Simulation summary

gaseous Co(NH2)(cod), name: amido(1,5-cyclooctadiene)cobalt by binary-encounter-Bethe (BEB) theory on G0W0 levels//ωB97X-D3(BJ) (remark: not checked against measurements) => electron collisional ionisation rate coefficient in a Maxwellian plasma with kT_e = 2 eV 1.4e-15 m³/s, electron collisional ionisation rate coefficient in a Maxwellian plasma with kT_e = 3 eV 8.3e-15 m³/s, electron collisional ionisation rate coefficient in a Maxwellian plasma with kT_e = 5 eV 4.4e-14 m³/s, electron collisional ionisation rate coefficient in a Maxwellian plasma with kT_e = 10 eV 2.1e-13 m³/s
gaseous WOBr2, name: dibromooxotungsten by binary-encounter-Bethe (BEB) theory on G0W0 levels//ωB97X-D3(BJ) (remark: not checked against measurements; a ground state's spin is unsure) => electron collisional ionisation rate coefficient in a Maxwellian plasma with kT_e = 2 eV 4.5e-16 m³/s, electron collisional ionisation rate coefficient in a Maxwellian plasma with kT_e = 3 eV 3.7e-15 m³/s, electron collisional ionisation rate coefficient in a Maxwellian plasma with kT_e = 5 eV 2.3e-14 m³/s, electron collisional ionisation rate coefficient in a Maxwellian plasma with kT_e = 10 eV 1.1e-13 m³/s
gaseous ZrCl2(OMe), name: dichloro(methoxo)zirconium by binary-encounter-Bethe (BEB) theory on G0W0 levels//ωB97X-D3(BJ) (remark: not checked against measurements) => electron collisional ionisation rate coefficient in a Maxwellian plasma with kT_e = 2 eV 6.1e-16 m³/s, electron collisional ionisation rate coefficient in a Maxwellian plasma with kT_e = 3 eV 4.2e-15 m³/s, electron collisional ionisation rate coefficient in a Maxwellian plasma with kT_e = 5 eV 2.5e-14 m³/s, electron collisional ionisation rate coefficient in a Maxwellian plasma with kT_e = 10 eV 1.2e-13 m³/s
gaseous Cu(dmae)2, name: bis(2-dimethylaminoethoxo)copper by binary-encounter-Bethe (BEB) theory on Hartree-Fock orbitals with an ωB97M-V threshold (remark: not checked against measurements; its ionization threshold is unsure) => electron collisional ionisation rate coefficient in a Maxwellian plasma with kT_e = 2 eV 6e-16 m³/s, electron collisional ionisation rate coefficient in a Maxwellian plasma with kT_e = 3 eV 4.7e-15 m³/s, electron collisional ionisation rate coefficient in a Maxwellian plasma with kT_e = 5 eV 3.1e-14 m³/s, electron collisional ionisation rate coefficient in a Maxwellian plasma with kT_e = 10 eV 1.8e-13 m³/s
gaseous AlMe2Et, name: ethyldimethylaluminium by binary-encounter-Bethe (BEB) theory on G0W0 levels//ωB97X-D3(BJ) (remark: not checked against measurements) => electron collisional ionisation rate coefficient in a Maxwellian plasma with kT_e = 2 eV 4e-16 m³/s, electron collisional ionisation rate coefficient in a Maxwellian plasma with kT_e = 3 eV 3.4e-15 m³/s, electron collisional ionisation rate coefficient in a Maxwellian plasma with kT_e = 5 eV 2.3e-14 m³/s, electron collisional ionisation rate coefficient in a Maxwellian plasma with kT_e = 10 eV 1.2e-13 m³/s
gaseous TiCpF, name: (cyclopentadienyl)fluorotitanium by binary-encounter-Bethe (BEB) theory on G0W0 levels//ωB97X-D3(BJ) (remark: not checked against measurements) => electron collisional ionisation rate coefficient in a Maxwellian plasma with kT_e = 2 eV 8.6e-16 m³/s, electron collisional ionisation rate coefficient in a Maxwellian plasma with kT_e = 3 eV 5e-15 m³/s, electron collisional ionisation rate coefficient in a Maxwellian plasma with kT_e = 5 eV 2.6e-14 m³/s, electron collisional ionisation rate coefficient in a Maxwellian plasma with kT_e = 10 eV 1.2e-13 m³/s
gaseous GeFCl3, name: trichlorofluorogermane by binary-encounter-Bethe (BEB) theory on G0W0 levels//ωB97X-D3(BJ) (remark: not checked against measurements) => electron collisional ionisation rate coefficient in a Maxwellian plasma with kT_e = 2 eV 1.3e-16 m³/s, electron collisional ionisation rate coefficient in a Maxwellian plasma with kT_e = 3 eV 1.6e-15 m³/s, electron collisional ionisation rate coefficient in a Maxwellian plasma with kT_e = 5 eV 1.3e-14 m³/s, electron collisional ionisation rate coefficient in a Maxwellian plasma with kT_e = 10 eV 8.1e-14 m³/s
gaseous CH2FCH2, name: 2-fluoroethyl radical by binary-encounter-Bethe (BEB) theory on G0W0 levels//ωB97X-D3(BJ) (remark: not checked against measurements) => electron collisional ionisation rate coefficient in a Maxwellian plasma with kT_e = 2 eV 1.1e-16 m³/s, electron collisional ionisation rate coefficient in a Maxwellian plasma with kT_e = 3 eV 9.1e-16 m³/s, electron collisional ionisation rate coefficient in a Maxwellian plasma with kT_e = 5 eV 6.4e-15 m³/s, electron collisional ionisation rate coefficient in a Maxwellian plasma with kT_e = 10 eV 3.7e-14 m³/s